Simulation summary

- InGaZnO4 quenched into the amorphous state at 270 K ps⁻¹, Ga atom (bonded to 4 O; 2.60 Å from the defect) at interstitial H (charge -1; as a hydroxyl; nearest metals Ga at 2.5 Å, Zn at 2.6 Å, Ga at 2.6 Å, In at 2.8 Å and Ga at 3.0 Å): DFT-r2SCAN (remark: not checked against measurements; a learned potential made the glass; metals trap two of the electrons, and in HSE06 such forms are almost never as stable as charge +1; includes a lasting rearrangement of the glass; without the cell's charged background, about 0.2 eV higher per unit of positive charge; with the core hole its sign may differ) initial-state Ga 1s binding-energy shift (relative to its element's mean in the defect-free film) 0.56 eV, initial-state Ga 1s binding-energy shift (relative to the same atom without the defect) 0.33 eV
- amorphous gallium zinc oxide with an atomic Ga:Zn ratio of 1:5, Ga atom (bonded to 4 O; 2.66 Å from the defect) at an O vacancy (charge +2; the missing O was bonded to 1 Ga and 3 Zn; nearest metals Zn at 2.3 Å, Zn at 2.4 Å, Ga at 2.7 Å, Zn at 2.7 Å and Zn at 3.2 Å): DFT-r2SCAN (remark: not checked against measurements; a learned potential made the glass; without the cell's charged background, about 0.2 eV higher per unit of positive charge; with the core hole its sign may differ) initial-state Ga 1s binding-energy shift (relative to its element's mean in the defect-free film) 0.30 eV, initial-state Ga 1s binding-energy shift (relative to the same atom without the defect) 0.27 eV
- non-crystalline Ga2O3, Ga atom (bonded to 4 O; 3.70 Å from the defect) at an O vacancy (charge 0; the missing O was bonded to 3 Ga; nearest metals Ga at 1.7 Å, Ga at 1.9 Å, Ga at 3.1 Å, Ga at 3.2 Å and Ga at 3.7 Å): DFT-r2SCAN (remark: not checked against measurements; a learned potential made the glass; includes a lasting rearrangement of the glass; with the core hole its sign may differ) initial-state Ga 1s binding-energy shift (relative to its element's mean in the defect-free film) -0.01 eV, initial-state Ga 1s binding-energy shift (relative to the same atom without the defect) 0.09 eV
- amorphous indium gallium oxide with an atomic In:Ga ratio of 1:5, Ga atom (bonded to 4 O; 2.28 Å from the defect) at an O vacancy (charge +2; the missing O was bonded to 3 Ga; nearest metals Ga at 2.0 Å, Ga at 2.2 Å, Ga at 2.3 Å, Ga at 3.2 Å and Ga at 3.9 Å): DFT-r2SCAN (remark: not checked against measurements; a learned potential made the glass; without the cell's charged background, about 0.2 eV higher per unit of positive charge; with the core hole its sign may differ) initial-state Ga 1s binding-energy shift (relative to its element's mean in the defect-free film) 0.42 eV, initial-state Ga 1s binding-energy shift (relative to the same atom without the defect) 0.69 eV
- amorphous In-Ga oxide (In:Ga = 1:2), Ga atom (bonded to 4 O; to 6 O without the defect; 2.32 Å from the defect) at an O vacancy (charge 0; the missing O was bonded to 4 Ga; nearest metals Ga at 1.8 Å, Ga at 2.1 Å, Ga at 2.3 Å, Ga at 2.3 Å and Ga at 3.2 Å): DFT-r2SCAN (remark: not checked against measurements; a learned potential made the glass; with the core hole its sign may differ) initial-state Ga 1s binding-energy shift (relative to its element's mean in the defect-free film) 0.32 eV, initial-state Ga 1s binding-energy shift (relative to the same atom without the defect) 0.44 eV
- amorphous indium gallium oxide with an atomic In:Ga ratio of 1:1, Ga atom (bonded to 4 O; to 5 O without the defect; 2.36 Å from the defect) at an O vacancy holding one H (charge +1; as H on metal; the missing O was bonded to 2 In and 2 Ga; nearest metals In at 2.2 Å, Ga at 2.4 Å, Ga at 2.4 Å, In at 2.8 Å and Ga at 3.4 Å): DFT-r2SCAN (remark: not checked against measurements; a learned potential made the glass; without the cell's charged background, about 0.2 eV higher per unit of positive charge; with the core hole its sign may differ) initial-state Ga 1s binding-energy shift (relative to its element's mean in the defect-free film) 0.14 eV, initial-state Ga 1s binding-energy shift (relative to the same atom without the defect) 0.00 eV
- amorphous indium gallium oxide with an atomic In:Ga ratio of 3:1, Ga atom (with a share of the trapped electrons; neighbours O at 1.83, 1.88 and 2.03 Å; nearest metal In at 2.70 Å; 2.69 Å from the defect) at an O vacancy holding one H (charge -1; as H on metal; the missing O was bonded to 1 In and 2 Ga; nearest metals Ga at 1.8 Å, In at 2.0 Å, Ga at 2.7 Å, Ga at 3.0 Å and Ga at 3.5 Å): DFT-r2SCAN (remark: not checked against measurements; a learned potential made the glass; it may ionize in a larger cell; metals trap two of the electrons, and in HSE06 such forms are almost never as stable as charge +1; without the cell's charged background, about 0.2 eV higher per unit of positive charge; with the core hole its sign may differ) initial-state Ga 1s binding-energy shift (relative to its element's mean in the defect-free film) 0.06 eV, initial-state Ga 1s binding-energy shift (relative to the same atom without the defect) 0.09 eV
- amorphous In-Ga-Zn oxide (In:Ga:Zn = 1:3:6), Ga atom (bonded to 4 O; 3.88 Å from the defect) at interstitial H (charge -1; as a hydroxyl; nearest metals Ga at 2.3 Å, Zn at 2.4 Å, Zn at 2.7 Å, Zn at 2.8 Å and In at 3.0 Å): DFT-r2SCAN (remark: not checked against measurements; a learned potential made the glass; metals trap two of the electrons, and in HSE06 such forms are almost never as stable as charge +1; without the cell's charged background, about 0.2 eV higher per unit of positive charge; with the core hole its sign may differ) initial-state Ga 1s binding-energy shift (relative to its element's mean in the defect-free film) 0.02 eV, initial-state Ga 1s binding-energy shift (relative to the same atom without the defect) 0.10 eV
- amorphous gallium zinc oxide with an atomic Ga:Zn ratio of 1:2, Ga atom (bonded to 4 O; 2.46 Å from the defect) at interstitial H (charge +1; as a hydroxyl; nearest metals Zn at 2.3 Å, Zn at 2.4 Å, Ga at 2.5 Å, Zn at 2.5 Å and Zn at 2.6 Å): DFT-r2SCAN (remark: not checked against measurements; a learned potential made the glass; without the cell's charged background, about 0.2 eV higher per unit of positive charge; with the core hole its sign may differ) initial-state Ga 1s binding-energy shift (relative to its element's mean in the defect-free film) 0.37 eV, initial-state Ga 1s binding-energy shift (relative to the same atom without the defect) 0.14 eV
- amorphous gallium zinc oxide with an atomic Ga:Zn ratio of 1:1, Ga atom (bonded to 4 O; 3.25 Å from the defect) at interstitial H (charge -1; as H on metal; nearest metals Zn at 1.7 Å, Zn at 1.9 Å, Ga at 2.4 Å, Ga at 3.2 Å and Zn at 3.3 Å): DFT-r2SCAN (remark: not checked against measurements; a learned potential made the glass; usually not the lowest form at this charge; without the cell's charged background, about 0.2 eV higher per unit of positive charge; with the core hole its sign may differ) initial-state Ga 1s binding-energy shift (relative to its element's mean in the defect-free film) -0.06 eV, initial-state Ga 1s binding-energy shift (relative to the same atom without the defect) 0.04 eV
- a-InGaZnO (In:Ga:Zn = 1:3:2), Ga atom (bonded to 4 O; 3.29 Å from the defect) at interstitial H (charge +1; as a hydroxyl; nearest metals Ga at 2.3 Å, Zn at 2.4 Å, Ga at 3.3 Å, Zn at 3.3 Å and Zn at 3.4 Å): DFT-r2SCAN (remark: not checked against measurements; a learned potential made the glass; without the cell's charged background, about 0.2 eV higher per unit of positive charge; with the core hole its sign may differ) initial-state Ga 1s binding-energy shift (relative to its element's mean in the defect-free film) 0.18 eV, initial-state Ga 1s binding-energy shift (relative to the same atom without the defect) 0.05 eV
- amorphous In-Ga-Zn oxide (In:Ga:Zn = 1:2:1), Ga atom (bonded to 4 O; 3.56 Å from the defect) at interstitial H (charge -1; as a hydroxyl; nearest metals Ga at 2.5 Å, Ga at 2.6 Å, Ga at 2.9 Å, Ga at 3.0 Å and Zn at 3.2 Å): DFT-r2SCAN (remark: not checked against measurements; a learned potential made the glass; metals trap two of the electrons, and in HSE06 such forms are almost never as stable as charge +1; without the cell's charged background, about 0.2 eV higher per unit of positive charge; with the core hole its sign may differ) initial-state Ga 1s binding-energy shift (relative to its element's mean in the defect-free film) -0.19 eV, initial-state Ga 1s binding-energy shift (relative to the same atom without the defect) -0.06 eV
- a-InGaZnO (In:Ga:Zn = 5:1:3), Ga atom (neighbours O at 1.89, 1.91, 2.00 and 2.03 Å; H at 1.73 Å; nearest metal In at 3.08 Å; 1.73 Å from the defect) at an O vacancy holding two H (charge +2; as one H on metal and a hydroxyl; the missing O was bonded to 3 In and 1 Ga; nearest metals Ga at 1.8 Å, In at 2.3 Å, In at 2.3 Å, In at 2.3 Å and In at 3.5 Å): DFT-r2SCAN (remark: not checked against measurements; a learned potential made the glass; without the cell's charged background, about 0.2 eV higher per unit of positive charge; with the core hole its sign may differ) initial-state Ga 1s binding-energy shift (relative to its element's mean in the defect-free film) 0.64 eV, initial-state Ga 1s binding-energy shift (relative to the same atom without the defect) 0.58 eV
- a-InGaZnO (In:Ga:Zn = 2:3:1), Ga atom (bonded to 5 O; 3.56 Å from the defect) at an O vacancy (charge +2; the missing O was bonded to 1 In and 2 Ga; nearest metals In at 2.1 Å, Ga at 2.3 Å, Ga at 2.5 Å, Ga at 2.6 Å and Ga at 3.5 Å): DFT-r2SCAN (remark: not checked against measurements; a learned potential made the glass; without the cell's charged background, about 0.2 eV higher per unit of positive charge; with the core hole its sign may differ) initial-state Ga 1s binding-energy shift (relative to its element's mean in the defect-free film) -0.37 eV, initial-state Ga 1s binding-energy shift (relative to the same atom without the defect) 0.15 eV
- amorphous In-Ga-Zn oxide (In:Ga:Zn = 2:2:1), Ga atom (bonded to 4 O; 3.82 Å from the defect) at interstitial H (charge -1; as H on metal; nearest metals Ga at 1.6 Å, In at 2.5 Å, Zn at 3.3 Å, Zn at 3.3 Å and In at 3.3 Å): DFT-r2SCAN (remark: not checked against measurements; a learned potential made the glass; usually not the lowest form at this charge; without the cell's charged background, about 0.2 eV higher per unit of positive charge; with the core hole its sign may differ) initial-state Ga 1s binding-energy shift (relative to its element's mean in the defect-free film) 0.02 eV, initial-state Ga 1s binding-energy shift (relative to the same atom without the defect) 0.02 eV
- amorphous In-Ga-Zn oxide (In:Ga:Zn = 4:2:3), Ga atom (bonded to 4 O; 2.86 Å from the defect) at an O vacancy holding one H (charge +1; as H on metal; the missing O was bonded to 1 In, 1 Ga and 2 Zn; nearest metals Zn at 1.9 Å, Zn at 2.0 Å, Ga at 2.9 Å, Ga at 3.0 Å and In at 3.7 Å): DFT-r2SCAN (remark: not checked against measurements; a learned potential made the glass; includes a lasting rearrangement of the glass; without the cell's charged background, about 0.2 eV higher per unit of positive charge; with the core hole its sign may differ) initial-state Ga 1s binding-energy shift (relative to its element's mean in the defect-free film) 0.29 eV, initial-state Ga 1s binding-energy shift (relative to the same atom without the defect) 0.00 eV
- a-InGaZnO (In:Ga:Zn = 3:1:2), Ga atom (bonded to 4 O; 3.28 Å from the defect) at interstitial H (charge -1; as H on metal; nearest metals Zn at 1.7 Å, In at 1.9 Å, In at 2.8 Å, Zn at 3.0 Å and Zn at 3.2 Å): DFT-r2SCAN (remark: not checked against measurements; a learned potential made the glass; usually not the lowest form at this charge; includes a lasting rearrangement of the glass; without the cell's charged background, about 0.2 eV higher per unit of positive charge; with the core hole its sign may differ) initial-state Ga 1s binding-energy shift (relative to its element's mean in the defect-free film) 0.29 eV, initial-state Ga 1s binding-energy shift (relative to the same atom without the defect) -0.02 eV